Formula	Symmetry	Method	Result
V<sub>2</sub>W<sub>6</sub>Al	C2/m, No. 12	r2SCAN meta-GGA	DOS at E<sub>F</sub> 0.67 per eV per atom
W<sub>2</sub>SeS<sub>3</sub>	P-6m2, No. 187	HSE06 hybrid DFT	calculated E<sub>gap</sub> 1.4 eV
YCr<sub>2</sub>Si<sub>2</sub>C	P4/mmm, No. 123	r2SCAN + SOC	MAE density 0.31 MJ/m³; magnetic anisotropy ΔE 0.081 meV per magnetic atom
CsLi<sub>2</sub>SbI<sub>6</sub>	R-3, No. 148	r2SCAN meta-GGA	non-SOC r2SCAN band gap 2.89 eV
barium hexafluoroarsenate	P1, No. 1	r2SCAN+rVV10	single-crystal elastic constant C45 -2.8 GPa; single-crystal elastic constant C46 1.0 GPa; single-crystal elastic constant C56 -0.5 GPa
Hf<sub>5</sub>NbZn<sub>4</sub>	P4/mmm, No. 123	r2SCAN meta-GGA	atomic volume 18 Å^3/atom
Hf<sub>9</sub>In<sub>2</sub>Ga	P4/mmm, No. 123	r2SCAN meta-GGA	mean net atomic charge of Hf from Bader analysis 0.44 e; mean net atomic charge of In from Bader analysis -1.29 e; mean net atomic charge of Ga from Bader analysis -1.36 e
Pr6Fe13Sb	I4/mcm	r2SCAN meta-GGA	atomic volume 20 Å^3/atom
InMoO<sub>4</sub>	P2<sub>1</sub>/c, No. 14	HSE06 hybrid DFT	calculated E<sub>gap</sub> 1.7 eV
Ba<sub>3</sub>TiMo<sub>2</sub>O<sub>9</sub>	C2, No. 5	r2SCAN+U	atomic volume 13 Å^3/atom
HfTa<sub>5</sub>Mo<sub>6</sub>	Immm, No. 71	r2SCAN meta-GGA	DOS at E<sub>F</sub> 0.84 per eV per atom
Ca<sub>2</sub>FeSbO<sub>6</sub>	I4/m, No. 87	HSE06 hybrid DFT	calculated minimum direct band gap 3.79 eV; calculated band gap with SOC 3.54 eV
Cs<sub>2</sub>Pb<sub>2</sub>PaS<sub>6</sub>	C2/m, No. 12	r2SCAN+rVV10	5p orbital population per Cs atom (occupied states) 6.0; DOS-weighted average of E − E<sub>F</sub> over occupied Cs 5p states -8.13 eV; 6s orbital population per Pb atom (occupied states) 1.8; DOS-weighted average of E − E<sub>F</sub> over occupied Pb 6s states -6.49 eV; 6p orbital population per Pb atom (occupied states) 1.6; 6d orbital population per Pa atom (occupied states) 2.8
CsTlCaBr<sub>6</sub>	P312, No. 149	r2SCAN+rVV10	first-neighbor distance r(Tl–Br) 2.77 angstrom; first-neighbor distance r(Ca–Br) 2.88 angstrom; first-neighbor distance r(Cs–Br) 3.56 angstrom
CaYbCu2Sb2	P-3m1	HSE06 hybrid DFT	calculated E<sub>gap</sub> 0.0 eV
LaMg<sub>4</sub>Ga<sub>2</sub>	Cmmm, No. 65	r2SCAN meta-GGA	mean net atomic charge of La from Bader analysis 1.39 e; mean net atomic charge of Mg from Bader analysis 0.87 e; mean net atomic charge of Ga from Bader analysis -2.38 e
Cu<sub>2</sub>ZrSi	Cmcm, No. 63	r2SCAN meta-GGA	bare conduction-electron plasma energy E<sub>p</sub> 3.34 eV; smallest eigenvalue of the unscreened plasma frequency tensor 2.92 eV; lowest bulk plasmon energy 17.16 eV; solar-weighted absorptance of an optically thick sample 47 %; light transmittance τ<sub>v</sub> of a 10 nm layer 22 %; spectral width of the hyperbolic regime 0.00 eV
C<sub>5</sub>H<sub>11</sub>F<sub>3</sub>N<sub>2</sub>	P-1, No. 2	r2SCAN+rVV10	convex hull distance ΔE<sub>hull</sub> 186 meV/atom; crystal binding energy relative to isolated atoms 4.21 eV/atom; ρ 1.50 g cm⁻³
RhPS<sub>4</sub>	P-1, No. 2	r2SCAN+rVV10	bulk modulus B 22 GPa
KSrI<sub>2</sub>Br	Cmcm, No. 63	r2SCAN+rVV10 shifted to the HSE06 gap	long-wavelength index of refraction 1.81; optical permittivity ε<sub>opt</sub> 3.29; n(589 nm) 1.86; Δn (long-wavelength limit) 0.034; birefringence at a wavelength of 589 nm 0.040; reciprocal dispersive power 28
Ba2Pd5Ge3	Ibam	r2SCAN meta-GGA	formation energy from the elements -0.6 eV/atom
CaMg2Cu3	P63/mmc	r2SCAN meta-GGA	Ca-3d N(E<sub>F</sub>) per eV per Ca atom 0.53; Cu-3d N(E<sub>F</sub>) per eV per Cu atom 0.058
MgZr<sub>2</sub>O<sub>5</sub>	Cmcm, No. 63	r2SCAN meta-GGA	single-crystal elastic constant C11 276 GPa; single-crystal elastic constant C12 131 GPa; single-crystal elastic constant C13 83.3 GPa; single-crystal elastic constant C22 275 GPa; single-crystal elastic constant C23 85.9 GPa; single-crystal elastic constant C33 244 GPa
PuIr<sub>3</sub>B<sub>2</sub>	P6/mmm, No. 191	r2SCAN meta-GGA	bulk modulus B 262 GPa
Sr<sub>2</sub>Ga<sub>3</sub>Sn	Fmmm, No. 69	r2SCAN meta-GGA	N(E<sub>F</sub>) with SOC 0.23 per eV per atom
ScAlGe<sub>2</sub>	I4/mmm, No. 139	r2SCAN meta-GGA	atomic volume 18 Å^3/atom
EuAgAs	P6<sub>3</sub>/mmc, No. 194	r2SCAN meta-GGA	average QTAIM atomic volume of Eu 20.5 Å³; average QTAIM atomic volume of Ag 22.3 Å³; average QTAIM atomic volume of As 28.2 Å³
LaPd4In2Sn	R-3m	r2SCAN meta-GGA	spectral width of the hyperbolic regime 0.00 eV; interband ε<sub>2</sub> averaged over 800–2500 nm 32
Ni<sub>2</sub>AsP	P2<sub>1</sub>/c, No. 14	r2SCAN meta-GGA	Ni-3d N(E<sub>F</sub>) per eV per Ni atom 0.39; As-4s N(E<sub>F</sub>) per eV per As atom 0.051; As-4p N(E<sub>F</sub>) per eV per As atom 0.25; P-3p N(E<sub>F</sub>) per eV per P atom 0.24
Ba<sub>4</sub>BiOTe	Cmcm, No. 63	r2SCAN+rVV10	real part ε<sub>1</sub> of the complex permittivity for 633 nm light 7.8; ε″(633 nm) 2.7
ScPd<sub>3</sub>Al<sub>2</sub>	P4/mmm, No. 123	r2SCAN meta-GGA	3d orbital population per Sc atom (occupied states) 1.8; DOS-weighted average of E − E<sub>F</sub> over occupied Sc 3d states -2.14 eV; 4d orbital population per Pd atom (occupied states) 9.3; DOS-weighted average of E − E<sub>F</sub> over occupied Pd 4d states -3.97 eV; 3p orbital population per Al atom (occupied states) 2.2; DOS-weighted average of E − E<sub>F</sub> over occupied Al 3p states -4.15 eV
CuZnAl2	R-3m	r2SCAN meta-GGA	optical reflectivity R at 450 nm 73 %; optical reflectivity R at 550 nm 75 %; optical reflectivity R at 633 nm 79 %; optical reflectivity R at 650 nm 80 %